compound  space group  case  method  result
α-GeTe  #160  Cr substituting for Ge  r2SCAN+rVV10 with HSE06 band edges  zero phonon line (hole capture at charge -1) 0.44 eV; relaxation energy (hole capture at charge -1) 0.06 eV; emission peak if radiative (hole capture at charge -1) 0.38 eV; emission width at 300 K (hole capture at charge -1) 0.14 eV
β-Si3N4  -  Ti substituting for Si  r2SCAN with HSE06 band edges  zero phonon line (hole capture at charge -1) 3.90 eV; relaxation energy (hole capture at charge -1) 0.76 eV; mean phonon energy (hole capture at charge -1) 103 meV; lower bound on the Huang Rhys factor (hole capture at charge -1) 7.4; classical barrier to nonradiative capture (hole capture at charge -1) 3.27 eV; emission peak if radiative (hole capture at charge -1) 3.14 eV